Relaxed structures from a DFT study of an O vacancy near the interface of amorphous Al2O3 on monolayer MoS2

They can include metastable forms and reference structures, such as a clean host or a free molecule. Learned potentials proposed many of the starting structures, and made any amorphous part.

A periodic cell (Al60H8Mo16O93S32, charge +1, net moment 1 μB), relaxed in r2SCAN+rVV10:
209
Lattice="12.6898 0 0 0 10.9897 0 0 0 19.6064" pbc="T T T"
S 3.607 1.698 1.525
S 6.773 1.698 1.524
S 9.943 1.696 1.53
S 2.008 4.444 1.536
S 5.189 4.442 1.523
S 8.357 4.445 1.519
S 11.536 4.447 1.515
S 0.431 7.196 1.506
S 3.614 7.184 1.517
S 6.773 7.191 1.529
S 9.934 7.201 1.52
S 2.033 9.935 1.54
S 5.196 9.938 1.526
S 8.356 9.938 1.527
S 11.5 9.938 1.542
S 0.398 1.703 1.601
Mo 2.023 0.787 3.088
Mo 5.189 0.781 3.084
Mo 8.354 0.779 3.083
Mo 11.516 0.771 3.105
Mo 0.421 3.55 3.109
Mo 3.604 3.528 3.085
Mo 6.774 3.529 3.084
Mo 9.948 3.541 3.078
Mo 2.018 6.283 3.074
Mo 5.189 6.268 3.086
Mo 8.36 6.273 3.079
Mo 11.533 6.284 3.062
Mo 0.414 9.019 3.072
Mo 3.619 9.009 3.08
Mo 6.778 9.024 3.088
Mo 9.936 9.024 3.096
S 3.608 1.694 4.637
S 6.772 1.699 4.646
S 9.939 1.711 4.633
S 5.189 4.437 4.646
S 8.362 4.444 4.643
S 2.022 4.463 4.646
S 11.522 4.481 4.627
S 0.427 7.192 4.63
S 3.604 7.184 4.642
S 6.775 7.187 4.644
S 9.951 7.188 4.635
S 2.011 9.918 4.601
S 5.19 9.939 4.644
S 0.426 1.701 4.657
S 8.355 9.942 4.654
S 11.53 9.928 4.654
H 1.94 10.681 6.607
H 8.367 7.023 6.774
H 8.849 1.651 6.94
H 3.193 2.304 7.324
O 11.403 3.494 7.295
O 2.232 2.637 7.372
O 2.23 10.932 7.498
O 11.663 6.529 7.737
O 8.544 6.9 7.719
O 10.554 9.121 7.71
O 12.292 0.65 7.823
O 9.341 1.57 7.761
O 4.719 2.061 7.792
O 0.741 8.889 7.881
Al 11.101 1.991 8.031
O 6.683 4.563 7.973
O 3.915 4.831 8.044
O 1.095 5.336 8.059
Al 12.034 4.823 8.171
Al 10.253 7.515 8.211
Al 11.995 9.879 8.242
Al 1.273 1.349 8.262
Al 0.761 7.129 8.299
O 2.74 7.587 8.331
Al 5.292 3.623 8.385
Al 2.287 4.108 8.399
O 4.553 9.928 8.415
Al 2.499 9.389 8.472
Al 7.144 6.079 8.58
O 5.649 7.159 8.562
Al 5.186 0.634 8.692
Al 3.996 6.443 8.747
O 6.848 1.118 9.152
O 0.489 2.766 9.258
Al 5.527 8.754 9.341
Al 8.595 1.459 9.406
O 2.295 1.126 9.705
O 10.68 1.956 9.783
O 11.59 4.741 9.905
O 10.127 7.168 9.925
O 0.237 7.296 10.014
O 12.032 9.949 10.044
O 2.718 3.829 10.091
O 9.323 0.025 10.174
O 5.317 3.447 10.197
O 6.874 9.371 10.23
O 2.142 9.667 10.245
O 7.619 6.154 10.292
O 4.848 0.585 10.5
O 3.781 6.181 10.516
Al 1.714 2.522 10.632
O 8.027 2.611 10.658
Al 11.837 3.07 10.658
Al 11.552 6.333 10.737
Al 11.075 0.279 10.788
Al 3.119 0.166 10.941
Al 6.227 1.943 10.865
O 4.636 8.611 10.855
Al 0.569 8.837 10.905
Al 4.055 4.481 11.111
Al 8.196 10.1 11.098
Al 8.928 7.123 11.299
O 12.486 1.209 11.399
Al 3.432 7.583 11.605
Al 5.608 9.983 11.725
O 0.583 3.336 11.821
Al 6.859 5.566 11.754
O 9.145 8.813 11.82
O 7.042 0.21 11.992
O 2.574 1.698 12.124
Al 8.884 3.105 12.07
O 10.608 3.456 12.064
O 1.768 7.935 12.133
O 10.197 6.178 12.154
O 5.363 4.946 12.345
O 12.573 5.734 12.274
O 12.053 8.433 12.338
O 3.892 10.365 12.404
O 10.577 10.809 12.52
O 5.89 2.325 12.641
O 2.915 4.406 12.626
O 7.835 4.353 12.746
O 7.693 6.815 12.7
Al 0.701 1.626 12.876
Al 11.029 4.898 13.034
Al 10.52 9.096 12.989
Al 1.054 4.467 13.102
Al 0.475 7.203 13.146
O 8.818 1.808 13.225
O 6.22 9.062 13.162
O 4.044 7.148 13.26
Al 7.081 1.271 13.627
Al 3.198 2.717 13.645
O 1.37 0.06 13.705
Al 10.317 1.048 13.726
Al 6.04 3.822 13.775
Al 3.113 10.805 13.854
Al 3.463 5.608 13.989
Al 8.116 5.719 14.006
O 11.991 1.572 14.115
O 1.468 2.89 14.142
Al 4.945 8.386 14.142
O 1.586 5.888 14.17
O 12.175 4.367 14.318
O 9.507 8.592 14.456
O 3.732 1.27 14.631
O 4.3 3.904 14.554
O 12.132 7.189 14.704
Al 7.5 9.187 14.711
O 6.609 5.279 14.815
O 6.963 10.925 14.806
O 6.869 2.624 14.857
O 3.696 9.49 14.911
O 11.726 9.788 14.986
Al 0.271 0 15.075
O 9.778 0.444 15.24
Al 12.554 2.85 15.413
O 8.84 6.206 15.55
O 6.096 8.223 15.458
Al 10.339 7.15 15.619
Al 0.133 5.651 15.674
O 3.782 6.01 15.718
Al 12.6 8.43 16.05
O 1.229 9.643 16.136
Al 10.074 9.81 16.06
O 10.752 2.893 16.248
Al 9.855 4.474 16.169
O 0.521 1.309 16.267
Al 4.103 1.4 16.377
Al 4.25 4.401 16.429
O 11.12 5.667 16.389
O 8.276 9.596 16.391
O 0.689 4.117 16.503
Al 2.946 9.529 16.505
Al 6.972 2.702 16.631
Al 7.018 5.387 16.6
Al 9.846 1.425 16.699
O 1.043 7.008 16.652
Al 7.104 10.987 16.654
O 3.305 2.906 16.782
O 10.937 8.339 16.783
O 5.743 1.276 16.89
O 8.286 4.093 16.867
O 5.827 4.056 17.04
Al 2.745 6.656 17.02
O 3.052 0.18 17.213
O 8.157 1.421 17.169
Al 5.659 8.071 17.158
O 3.724 8.157 17.326
O 10.569 0.02 17.506
Al 1.975 3.734 17.602
O 6.446 6.653 17.627
Al 1.395 0.762 17.676
O 6.02 9.765 17.695
O 2.958 5.144 17.889
H 11.342 10.86 18.083
H 5.48 10.194 18.369
O 1.535 2.329 18.591
O 0.354 10.753 18.608
H 0.629 10.102 19.255
H 0.984 2.319 19.401

A periodic cell (Al60H8Mo16O93S32, charge +2), relaxed in r2SCAN+rVV10:
209
Lattice="12.6898 0 0 0 10.9897 0 0 0 19.6064" pbc="T T T"
S 3.609 1.691 1.536
S 6.777 1.692 1.534
S 9.945 1.69 1.54
S 2.009 4.438 1.542
S 5.192 4.436 1.531
S 8.36 4.44 1.528
S 11.538 4.441 1.523
S 0.433 7.192 1.513
S 3.616 7.179 1.524
S 6.776 7.186 1.538
S 9.937 7.195 1.528
S 2.033 9.932 1.548
S 5.199 9.933 1.533
S 8.359 9.933 1.537
S 0.4 1.697 1.614
S 11.5 9.933 1.554
Mo 2.026 0.782 3.1
Mo 5.192 0.776 3.093
Mo 8.356 0.774 3.093
Mo 11.517 0.765 3.116
Mo 0.423 3.545 3.117
Mo 3.606 3.523 3.092
Mo 6.777 3.524 3.093
Mo 9.951 3.535 3.087
Mo 2.021 6.278 3.08
Mo 5.191 6.262 3.093
Mo 8.363 6.267 3.088
Mo 11.537 6.278 3.069
Mo 0.417 9.014 3.082
Mo 3.62 9.004 3.086
Mo 6.78 9.019 3.096
Mo 9.938 9.018 3.105
S 3.611 1.691 4.647
S 9.94 1.706 4.644
S 11.525 4.476 4.635
S 0.432 7.186 4.638
S 3.606 7.179 4.648
S 9.956 7.182 4.641
S 2.015 9.912 4.613
S 0.428 1.697 4.667
S 6.774 1.694 4.655
S 5.19 4.432 4.653
S 8.365 4.439 4.652
S 2.024 4.459 4.652
S 6.777 7.182 4.65
S 5.191 9.933 4.651
S 8.357 9.936 4.664
S 11.533 9.921 4.663
H 1.96 10.71 6.613
H 8.364 7.082 6.7
H 8.867 1.636 6.941
H 3.166 2.304 7.333
O 11.402 3.5 7.311
O 2.211 2.641 7.394
O 2.221 10.945 7.518
O 8.538 6.925 7.641
O 11.672 6.534 7.722
O 10.554 9.142 7.686
O 9.342 1.575 7.773
O 4.705 2.072 7.824
O 12.278 0.661 7.859
O 6.664 4.566 7.886
O 0.733 8.897 7.904
O 3.905 4.839 8.045
Al 11.095 2.007 8.062
O 1.093 5.34 8.087
Al 10.251 7.526 8.145
Al 12.031 4.83 8.178
Al 11.986 9.888 8.25
Al 1.255 1.355 8.284
Al 0.753 7.133 8.303
O 2.733 7.596 8.342
Al 5.288 3.643 8.362
Al 2.286 4.115 8.409
O 4.546 9.941 8.435
Al 7.139 6.083 8.472
O 5.644 7.17 8.547
Al 2.484 9.396 8.477
Al 5.179 0.641 8.704
Al 3.991 6.452 8.735
O 6.841 1.133 9.175
O 0.471 2.766 9.296
Al 5.521 8.757 9.341
Al 8.597 1.472 9.41
O 2.271 1.125 9.733
O 10.646 1.989 9.818
O 11.578 4.748 9.915
O 10.118 7.192 9.857
O 0.227 7.292 10.024
O 2.731 3.82 10.101
O 12.021 9.949 10.061
O 9.314 0.034 10.184
O 5.362 3.524 10.198
O 7.639 6.095 10.174
O 6.856 9.388 10.245
O 2.14 9.664 10.259
O 4.843 0.613 10.521
O 3.787 6.185 10.514
Al 1.707 2.533 10.648
O 8.023 2.622 10.666
Al 11.818 3.092 10.695
Al 11.519 6.345 10.718
Al 11.054 0.266 10.807
Al 6.222 1.976 10.846
Al 3.111 0.164 10.95
O 4.638 8.616 10.867
Al 0.562 8.833 10.905
Al 4.045 4.494 11.12
Al 8.188 10.107 11.101
Al 8.898 7.119 11.185
O 12.42 1.223 11.445
Al 6.833 5.502 11.604
Al 3.426 7.586 11.592
Al 5.597 9.994 11.729
O 0.578 3.336 11.845
O 9.114 8.79 11.792
O 7.047 0.194 12.035
Al 8.902 3.106 12.062
O 10.596 3.536 12.145
O 10.174 6.206 12.077
O 1.771 7.932 12.135
O 2.558 1.695 12.151
O 12.552 5.741 12.317
O 5.369 4.968 12.36
O 12.058 8.414 12.352
O 3.886 10.368 12.418
O 7.611 6.82 12.524
O 10.547 10.743 12.539
O 5.902 2.354 12.633
O 2.918 4.393 12.647
O 7.823 4.36 12.71
Al 0.684 1.618 12.891
Al 10.485 9.005 12.943
Al 1.024 4.463 13.131
Al 10.998 5.01 13.094
O 8.837 1.819 13.234
Al 0.5 7.203 13.15
O 6.163 9.069 13.207
O 4.014 7.139 13.257
Al 7.083 1.313 13.612
O 1.35 0.057 13.721
Al 10.319 1.003 13.725
Al 3.196 2.735 13.654
Al 6.063 3.87 13.74
Al 8.124 5.784 13.809
Al 3.094 10.833 13.855
Al 3.45 5.61 14.005
O 11.979 1.554 14.136
O 1.458 2.894 14.168
O 1.599 5.86 14.2
Al 4.847 8.387 14.156
O 12.144 4.377 14.371
O 9.589 8.327 14.431
O 3.732 1.29 14.638
O 4.344 3.94 14.569
O 9.703 5.477 14.568
O 12.207 7.161 14.731
Al 7.277 9.275 14.705
O 6.859 0.024 14.824
O 6.915 2.72 14.836
O 6.793 5.466 14.878
O 3.634 9.505 14.918
O 11.716 9.764 15.042
Al 0.26 10.968 15.098
O 9.75 0.381 15.223
Al 12.589 2.831 15.414
Al 10.501 7.056 15.456
O 5.975 8.28 15.499
Al 0.173 5.634 15.736
O 3.797 6.035 15.736
Al 10.054 9.723 16.037
Al 12.598 8.424 16.118
O 10.756 2.836 16.242
Al 9.981 4.426 16.212
O 1.217 9.637 16.167
O 0.518 1.295 16.282
O 8.22 9.585 16.274
Al 4.092 1.406 16.388
Al 4.219 4.411 16.448
O 0.695 4.094 16.541
O 11.144 5.683 16.518
Al 2.928 9.542 16.531
Al 6.97 2.737 16.599
Al 7.087 0.046 16.66
Al 9.858 1.359 16.678
Al 6.94 5.414 16.68
O 1.058 7 16.703
O 10.895 8.249 16.745
O 3.299 2.912 16.786
O 8.348 4.303 16.821
O 5.746 1.338 16.887
O 5.825 4.08 17.035
O 8.167 1.48 17.132
Al 2.763 6.668 17.058
O 3.047 0.191 17.225
Al 5.629 8.132 17.214
O 3.721 8.182 17.366
O 10.511 10.928 17.502
Al 1.378 0.749 17.701
Al 1.98 3.722 17.65
O 6.471 6.732 17.659
O 6.046 9.823 17.73
O 2.985 5.135 17.889
H 11.282 10.785 18.086
H 5.577 10.231 18.471
O 1.54 2.308 18.616
O 0.322 10.712 18.584
H 0.571 10.177 19.341
H 1.012 2.294 19.445

A periodic cell (Al60H8Mo16O93S32), relaxed in r2SCAN+rVV10:
209
Lattice="12.6898 0 0 0 10.9897 0 0 0 19.6064" pbc="T T T"
S 3.616 1.616 1.513
S 6.786 1.614 1.517
S 9.953 1.612 1.525
S 2.017 4.356 1.541
S 5.197 4.356 1.517
S 8.368 4.359 1.517
S 11.548 4.358 1.514
S 0.441 7.105 1.493
S 3.624 7.097 1.506
S 6.784 7.104 1.522
S 9.945 7.115 1.514
S 2.042 9.848 1.518
S 5.206 9.851 1.514
S 8.368 9.855 1.52
S 11.51 9.856 1.529
S 0.413 1.629 1.59
Mo 2.033 0.7 3.072
Mo 5.2 0.696 3.071
Mo 8.365 0.695 3.079
Mo 11.528 0.689 3.095
Mo 3.613 3.443 3.083
Mo 6.783 3.443 3.079
Mo 0.434 3.464 3.112
Mo 9.959 3.452 3.076
Mo 2.029 6.197 3.064
Mo 5.199 6.183 3.078
Mo 8.37 6.188 3.074
Mo 11.543 6.198 3.057
Mo 0.424 8.933 3.054
Mo 3.627 8.923 3.067
Mo 6.789 8.938 3.079
Mo 9.948 8.941 3.087
S 0.439 1.611 4.65
S 3.617 1.603 4.625
S 6.779 1.611 4.638
S 9.948 1.621 4.637
S 2.034 4.383 4.645
S 5.198 4.353 4.641
S 8.371 4.358 4.639
S 11.532 4.395 4.625
S 0.439 7.111 4.618
S 3.614 7.101 4.633
S 6.785 7.104 4.636
S 9.961 7.105 4.629
S 2.018 9.829 4.581
S 11.545 9.844 4.64
S 5.198 9.854 4.632
S 8.366 9.857 4.647
H 2.001 10.607 6.544
H 8.338 6.978 6.782
H 9.234 2.282 7.198
H 3.261 2.346 7.263
O 2.285 2.639 7.301
O 11.348 3.571 7.354
O 2.324 10.894 7.413
O 4.739 2.04 7.749
O 11.648 6.627 7.701
O 8.518 6.906 7.731
O 10.542 9.18 7.658
O 12.378 0.657 7.835
O 9.546 1.737 7.928
O 0.759 8.921 7.853
O 6.644 4.562 8.021
O 3.839 4.784 8.105
Al 11.993 4.943 8.128
O 1.066 5.363 8.057
Al 1.395 1.305 8.162
Al 10.225 7.589 8.2
Al 12 9.9 8.21
Al 11.393 2.114 8.274
Al 0.778 7.17 8.294
O 2.732 7.582 8.304
Al 5.24 3.611 8.391
O 4.559 9.891 8.426
Al 2.167 4.041 8.455
Al 2.538 9.384 8.457
Al 7.122 6.081 8.62
O 5.612 7.133 8.586
Al 5.164 0.614 8.675
Al 3.95 6.412 8.76
O 6.833 1.083 9.113
O 0.519 2.762 9.09
Al 8.539 1.44 9.371
Al 5.537 8.729 9.369
O 2.376 1.117 9.632
O 11.559 4.892 9.872
O 10.103 7.27 9.912
O 10.959 1.995 10.042
O 0.255 7.344 10.004
O 12.023 9.924 9.999
O 9.384 0.105 10.16
O 5.223 3.381 10.183
O 2.578 3.762 10.155
O 6.908 9.36 10.226
O 2.183 9.664 10.225
O 7.6 6.213 10.326
O 4.863 0.552 10.49
O 3.693 6.168 10.521
Al 1.55 2.364 10.613
O 8.011 2.611 10.618
Al 11.268 0.321 10.822
Al 6.191 1.935 10.849
Al 11.681 3.416 10.802
Al 11.538 6.476 10.783
Al 3.127 0.172 10.943
O 4.67 8.57 10.896
Al 0.597 8.887 10.896
Al 3.968 4.449 11.095
Al 8.242 10.15 11.057
Al 8.917 7.201 11.321
O 0.255 0.887 11.378
Al 3.428 7.566 11.633
Al 5.634 9.965 11.742
O 0.451 3.252 11.822
Al 6.84 5.649 11.808
O 9.161 8.891 11.844
O 7.055 0.202 11.979
O 2.615 1.702 12.137
Al 8.809 3.13 12.062
O 10.49 3.64 12.121
O 10.231 6.314 12.131
O 1.774 7.965 12.145
O 5.329 4.961 12.27
O 12.56 5.741 12.255
O 12.056 8.444 12.299
O 3.915 10.373 12.417
O 10.677 10.866 12.497
O 5.893 2.313 12.614
O 2.857 4.415 12.635
O 7.752 4.36 12.72
O 7.741 6.835 12.755
Al 0.779 1.548 12.916
Al 10.556 9.145 13.01
Al 0.97 4.461 13.075
Al 0.468 7.204 13.13
O 8.823 1.81 13.193
Al 10.832 5.047 13.219
O 6.21 9.047 13.185
O 4.016 7.14 13.319
Al 7.079 1.263 13.612
Al 3.199 2.742 13.609
Al 10.328 1.073 13.713
Al 6.087 3.847 13.695
O 1.434 0.057 13.813
Al 3.171 10.849 13.877
Al 3.371 5.615 14.021
O 12.012 1.574 14.072
O 1.464 2.893 14.125
Al 8.186 5.734 14.097
O 1.541 5.894 14.156
Al 4.923 8.405 14.167
O 12.147 4.381 14.309
O 4.335 3.921 14.482
O 9.483 8.675 14.46
O 3.75 1.33 14.656
O 12.106 7.194 14.663
Al 7.498 9.163 14.745
O 6.872 2.632 14.814
O 6.591 5.284 14.788
O 6.954 10.924 14.798
O 3.676 9.515 14.937
O 11.726 9.786 14.923
Al 0.271 10.981 15.113
O 9.779 0.456 15.214
Al 12.585 2.862 15.381
O 6.045 8.256 15.497
Al 0.079 5.675 15.658
O 8.506 6.571 15.716
Al 10.162 7.161 15.709
O 3.645 5.899 15.817
Al 9.901 4.402 15.922
Al 12.552 8.413 16
Al 10.045 9.826 16.03
O 10.794 2.86 16.178
O 1.16 9.665 16.231
O 0.507 1.33 16.263
Al 4.426 4.364 16.256
Al 4.094 1.467 16.41
O 11.02 5.693 16.355
O 8.259 9.642 16.422
O 0.686 4.144 16.471
Al 2.901 9.555 16.518
Al 7.081 0.04 16.643
Al 7.033 2.772 16.576
Al 7.111 5.532 16.57
O 0.978 7.035 16.623
Al 9.858 1.438 16.672
O 8.354 4.146 16.722
O 3.364 3.041 16.819
O 10.906 8.369 16.766
O 5.748 1.338 16.881
O 5.924 4.113 17.038
O 8.17 1.463 17.14
Al 2.65 6.647 17.123
O 3.026 0.23 17.205
Al 5.594 8.097 17.19
O 3.658 8.167 17.331
O 10.589 0.041 17.474
Al 1.974 3.846 17.619
Al 1.37 0.804 17.683
O 6.347 6.666 17.667
O 5.966 9.809 17.689
H 11.348 10.904 18.073
O 2.632 5.312 18.209
H 5.455 10.245 18.38
O 1.53 2.382 18.557
O 0.362 10.855 18.719
H 0.541 9.951 18.977
H 1.031 2.381 19.395

A periodic cell (Al60H8Mo16O93S32, charge +2), relaxed in r2SCAN+rVV10:
209
Lattice="12.6898 0 0 0 10.9897 0 0 0 19.6064" pbc="T T T"
S 3.553 1.695 1.513
S 6.72 1.695 1.509
S 9.89 1.693 1.519
S 1.953 4.444 1.523
S 5.136 4.441 1.51
S 8.303 4.445 1.506
S 11.481 4.448 1.503
S 0.377 7.198 1.5
S 3.559 7.183 1.508
S 6.718 7.189 1.518
S 9.88 7.2 1.51
S 1.976 9.933 1.536
S 5.141 9.933 1.516
S 8.302 9.934 1.517
S 11.447 9.936 1.537
S 0.345 1.7 1.591
Mo 1.971 0.787 3.08
Mo 5.137 0.779 3.07
Mo 8.299 0.777 3.07
Mo 11.462 0.77 3.097
Mo 0.367 3.549 3.096
Mo 3.551 3.526 3.071
Mo 6.721 3.527 3.07
Mo 9.893 3.54 3.064
Mo 1.964 6.282 3.064
Mo 5.136 6.267 3.074
Mo 8.304 6.271 3.068
Mo 11.478 6.284 3.052
Mo 0.36 9.018 3.07
Mo 3.564 9.008 3.072
Mo 6.723 9.02 3.078
Mo 9.881 9.023 3.087
S 0.374 1.703 4.646
S 3.559 1.694 4.624
S 6.718 1.697 4.631
S 9.882 1.711 4.619
S 5.136 4.435 4.632
S 8.307 4.442 4.63
S 1.969 4.459 4.632
S 11.466 4.48 4.612
S 0.374 7.188 4.623
S 3.551 7.182 4.632
S 6.721 7.184 4.635
S 9.892 7.185 4.626
S 1.959 9.921 4.597
S 5.136 9.938 4.633
S 8.299 9.941 4.643
S 11.473 9.927 4.649
H 2.022 10.678 6.605
H 8.885 1.514 6.917
H 8.558 7.025 6.861
H 3.247 2.274 7.325
O 11.466 3.433 7.256
O 2.288 2.618 7.373
O 2.304 10.928 7.5
O 9.378 1.495 7.741
O 12.342 0.609 7.82
O 4.765 2.052 7.815
O 8.659 6.867 7.813
O 11.73 6.494 7.863
O 0.817 8.881 7.852
O 10.604 9.06 7.871
Al 11.13 1.936 7.998
O 6.761 4.539 7.968
O 4.008 4.832 8.037
O 1.18 5.314 7.992
Al 12.134 4.751 8.109
Al 0.898 7.123 8.234
Al 1.319 1.329 8.258
O 2.828 7.578 8.288
Al 12.071 9.848 8.264
Al 5.371 3.609 8.384
Al 2.393 4.107 8.351
Al 10.322 7.461 8.378
O 4.616 9.907 8.442
Al 2.591 9.385 8.462
Al 7.228 6.041 8.596
O 5.743 7.145 8.606
Al 5.24 0.62 8.698
Al 4.084 6.443 8.74
O 6.895 1.09 9.153
O 0.515 2.712 9.256
Al 8.646 1.414 9.401
Al 5.608 8.746 9.378
O 2.335 1.12 9.716
O 10.683 1.927 9.75
O 11.707 4.669 9.851
O 0.452 7.313 9.974
O 2.748 3.839 10.065
O 10.273 7.03 10.142
O 12.122 9.945 10.074
O 5.373 3.47 10.208
O 2.222 9.652 10.242
O 9.36 10.968 10.191
O 7.733 6.072 10.294
O 6.936 9.363 10.294
O 4.9 0.589 10.518
O 3.823 6.186 10.509
Al 11.846 6.275 10.522
Al 1.749 2.535 10.616
O 8.058 2.582 10.642
Al 11.861 3.002 10.632
Al 11.09 0.237 10.797
Al 3.168 0.165 10.939
Al 6.273 1.939 10.874
O 4.693 8.614 10.881
Al 0.654 8.854 10.928
Al 4.071 4.478 11.105
Al 8.264 10.07 11.175
O 12.445 1.245 11.414
Al 8.956 7.077 11.433
Al 3.47 7.593 11.599
Al 6.803 5.558 11.691
Al 5.651 10.001 11.75
O 0.589 3.367 11.803
O 9.22 8.774 11.899
O 7.105 0.212 12.037
Al 8.872 3.13 12.045
O 10.589 3.523 12.002
O 2.575 1.714 12.129
O 1.803 7.928 12.147
O 12.466 5.804 12.198
O 5.337 4.946 12.367
O 12.108 8.457 12.368
O 3.91 10.378 12.412
O 10.566 10.804 12.532
O 2.915 4.396 12.619
O 7.49 6.886 12.612
O 5.936 2.341 12.655
O 7.803 4.366 12.728
O 9.82 6.088 12.736
Al 0.703 1.633 12.872
Al 11.08 4.924 12.942
Al 1.077 4.444 13.111
Al 10.599 9.11 13.111
Al 0.489 7.212 13.152
O 6.212 9.117 13.223
O 8.846 1.877 13.253
O 4.058 7.156 13.258
Al 3.212 2.722 13.648
O 1.355 0.072 13.688
Al 10.305 1.046 13.728
Al 7.104 1.307 13.656
Al 6.102 3.873 13.786
Al 8.193 5.823 13.83
Al 3.103 10.813 13.848
Al 3.49 5.609 13.958
O 11.969 1.591 14.099
O 1.452 2.907 14.138
O 1.56 5.891 14.104
Al 4.924 8.399 14.157
O 12.085 4.397 14.313
O 9.47 8.517 14.531
O 3.722 1.275 14.633
O 4.323 3.914 14.55
O 12.115 7.14 14.72
Al 7.432 9.233 14.739
O 6.73 5.371 14.823
O 6.949 10.979 14.847
O 6.909 2.678 14.887
O 3.656 9.49 14.908
O 11.692 9.737 14.873
Al 0.237 10.959 15.044
O 9.768 0.412 15.233
O 9.265 5.777 15.22
Al 12.522 2.837 15.406
O 6.053 8.26 15.491
Al 10.409 7.08 15.592
Al 0.108 5.638 15.737
O 3.75 6.005 15.699
Al 12.593 8.407 16.054
O 1.187 9.637 16.092
Al 10.015 9.762 16.069
O 0.465 1.281 16.246
O 10.703 2.9 16.256
Al 4.08 1.391 16.386
Al 4.189 4.387 16.412
Al 9.886 4.503 16.415
O 8.226 9.608 16.418
O 0.681 4.087 16.477
Al 2.906 9.524 16.5
Al 6.925 5.365 16.628
O 11.193 5.677 16.608
O 1.051 7.006 16.636
Al 7.072 0.021 16.696
Al 9.83 1.397 16.694
Al 6.959 2.719 16.662
O 3.262 2.891 16.768
O 10.932 8.325 16.761
O 5.723 1.304 16.911
O 5.77 4.055 17.022
O 8.255 4.174 16.998
Al 2.745 6.655 17.021
O 3.008 0.175 17.197
O 8.149 1.442 17.182
Al 5.637 8.1 17.19
O 3.702 8.161 17.327
O 10.557 10.975 17.481
Al 1.946 3.716 17.613
O 6.452 6.682 17.624
Al 1.347 0.75 17.663
O 5.989 9.79 17.735
O 2.937 5.129 17.867
H 11.313 10.813 18.079
H 5.478 10.195 18.447
O 1.478 2.311 18.579
O 0.327 10.687 18.556
H 0.597 10.16 19.311
H 0.95 2.295 19.407
